Simulation summary

LaFe4Al8 (P1, No. 1)
functional: DFT (r2SCAN)
calculated density: 4.80 g/cm3
signed distance to the hull of all other phases (positive above): 29 meV per atom

ZrCo4Ge2 (P42/mnm, No. 136)
functional: DFT (PBEsol)
calculated density: 8.77 g/cm3
signed distance to the hull of all other phases (positive above): 47 meV per atom
total DOS at the Fermi energy: 0.99 per eV per atom

MnS2 (P-3m1, No. 164)
functional: r2SCAN+rVV10
calculated density: 3.62 g/cm3
signed distance to the hull of all other phases (positive above): -48 meV per atom
atomization energy per atom: 4.00 eV/atom
experiment: MnS2 (hauerite, Pa-3): density = 3.5 g/cm³

SrRu2O4 (P21/m)
functional: DFT (r2SCAN)
calculated density: 6.46 g/cm3
signed distance to the hull of all other phases (positive above): 112 meV per atom
atomization energy per atom: 5.29 eV/atom

Ba3Ti4O9 (C2, No. 5)
functional: r2SCAN+U
calculated density: 5.73 g/cm3
signed distance to the hull of all other phases (positive above): 57 meV per atom

Ag2Nb2S5 (Pmm2, No. 25)
functional: r2SCAN+rVV10
calculated density: 4.52 g/cm3
signed distance to the hull of all other phases (positive above): 111 meV per atom
atomization energy per atom: 4.68 eV/atom
total DOS at the Fermi energy: 0.36 per eV per atom

KBaNiIrO6 (C2/m, No. 12)
functional: DFT (r2SCAN)
calculated density: 6.48 g/cm3
signed distance to the hull of all other phases (positive above): 38 meV per atom
atomization energy per atom: 4.73 eV/atom

Mg4InPSe4 (P63mc)
functional: r2SCAN+rVV10
calculated density: 3.57 g/cm3
signed distance to the hull of all other phases (positive above): 39 meV per atom
atomization energy per atom: 3.64 eV/atom

Fe3Ge2 (P-6m2, No. 187)
functional: DFT (r2SCAN)
calculated density: 7.55 g/cm3
signed distance to the hull of all other phases (positive above): 94 meV per atom
atomization energy per atom: 4.32 eV/atom
total DOS at the Fermi energy: 0.48 per eV per atom

Mg2In2Te5 (R-3m, No. 166), NSP calculation
functional: r2SCAN+rVV10
calculated density: 5.24 g/cm3
atomization energy per atom: 3.06 eV/atom

LiFeRhSn (F-43m)
functional: DFT (r2SCAN)
calculated density: 7.95 g/cm3
atomization energy per atom: 4.05 eV/atom
total DOS at the Fermi energy: 0.491 per eV per atom

Cu2Hg2O5 (P2/c, No. 13)
functional: r2SCAN+rVV10
calculated density: 7.96 g/cm3
signed distance to the hull of all other phases (positive above): 161 meV per atom
atomization energy per atom: 3.09 eV/atom

GdCu3O3 (Im-3)
functional: DFT (r2SCAN)
calculated density: 6.89 g/cm3
signed distance to the hull of all other phases (positive above): 72 meV per atom
atomization energy per atom: 5.05 eV/atom

NaCu3O4 (Pm-3n, No. 223)
functional: r2SCAN+U
calculated density: 5.78 g/cm3
total DOS at the Fermi energy: 0.187 per eV per atom

Li7Mn4Te8 (P3m1, No. 156)
functional: DFT (r2SCAN)
calculated density: 4.65 g/cm3
signed distance to the hull of all other phases (positive above): 97 meV per atom
atomization energy per atom: 3.04 eV/atom
total DOS at the Fermi energy: 0.21 per eV per atom

high-cristobalite AlPO4
functional: DFT (r2SCAN)
calculated density: 1.93 g/cm3
signed distance to the hull of all other phases (positive above): 26 meV per atom
atomization energy per atom: 5.89 eV/atom
experiment: AlPO4 (phase not stated): density = 2.56 g/cm³ (296 K)

La2FeRh4B4 (Fmmm, No. 69)
functional: DFT (PBEsol)
calculated density: 8.88 g/cm3
signed distance to the hull of all other phases (positive above): 24 meV per atom
total DOS at the Fermi energy: 0.16 per eV per atom

CoZrRuO6 (P21/c, No. 14)
functional: r2SCAN+U
calculated density: 6.11 g/cm3
signed distance to the hull of all other phases (positive above): 96 meV per atom

Zn3SnSe5 (Pmma, No. 51)
functional: r2SCAN+rVV10
calculated density: 5.27 g/cm3
signed distance to the hull of all other phases (positive above): 118 meV per atom
atomization energy per atom: 3.03 eV/atom

Rh2VIn (Fm-3m, No. 225)
functional: DFT (r2SCAN)
calculated density: 10.08 g/cm3
signed distance to the hull of all other phases (positive above): 73 meV per atom
atomization energy per atom: 4.89 eV/atom
total DOS at the Fermi energy: 0.67 per eV per atom

Hg2SeS4 (C2, No. 5)
functional: DFT (r2SCAN)
calculated density: 5.48 g/cm3
signed distance to the hull of all other phases (positive above): 65 meV per atom
atomization energy per atom: 2.24 eV/atom

Sr2RuIO6 (P-1, No. 2)
functional: DFT (r2SCAN)
calculated density: 5.42 g/cm3
signed distance to the hull of all other phases (positive above): 50 meV per atom
atomization energy per atom: 4.65 eV/atom
total DOS at the Fermi energy: 0.07 per eV per atom

AuGaHfO3 (P21/c, No. 14)
functional: DFT (r2SCAN)
calculated density: 10.56 g/cm3
signed distance to the hull of all other phases (positive above): 133 meV per atom
atomization energy per atom: 5.90 eV/atom
total DOS at the Fermi energy: 0.11 per eV per atom

FeScTiO5 (P21/c, No. 14)
functional: r2SCAN+U
calculated density: 4.33 g/cm3

Cu7O3 (C2/c, No. 15)
functional: DFT (r2SCAN)
calculated density: 7.47 g/cm3
signed distance to the hull of all other phases (positive above): 42 meV per atom
atomization energy per atom: 4.00 eV/atom
total DOS at the Fermi energy: 0.19 per eV per atom

MnGeTeO6 (P312, No. 149)
functional: r2SCAN+U+rVV10
calculated density: 5.78 g/cm3
signed distance to the hull of all other phases (positive above): 1 meV per atom

RuWO6 (P2, No. 3)
functional: r2SCAN+rVV10
calculated density: 6.59 g/cm3
signed distance to the hull of all other phases (positive above): 62 meV per atom
atomization energy per atom: 5.60 eV/atom

As2Se3 (C2/m, No. 12)
functional: r2SCAN+D4
calculated density: 5.27 g/cm3
signed distance to the hull of all other phases (positive above): 19 meV per atom
experiment: As2Se3 (amorphous): density = 4.6 g/cm³

VFe4Co3Be16 (P-43m, No. 215)
functional: DFT (r2SCAN)
calculated density: 4.74 g/cm3
signed distance to the hull of all other phases (positive above): 16 meV per atom
atomization energy per atom: 4.32 eV/atom
total DOS at the Fermi energy: 0.36 per eV per atom

NiZnAsBr (P3m1, No. 156)
functional: r2SCAN+rVV10
calculated density: 6.27 g/cm3
signed distance to the hull of all other phases (positive above): 43 meV per atom
atomization energy per atom: 3.30 eV/atom
total DOS at the Fermi energy: 0.25 per eV per atom

HgGeMoBr6 (P-1, No. 2)
functional: r2SCAN+rVV10
calculated density: 4.86 g/cm3
signed distance to the hull of all other phases (positive above): 23 meV per atom
atomization energy per atom: 2.82 eV/atom

LaBiPdS5 (P21, No. 4)
functional: r2SCAN+rVV10
calculated density: 5.88 g/cm3
signed distance to the hull of all other phases (positive above): 88 meV per atom
atomization energy per atom: 4.32 eV/atom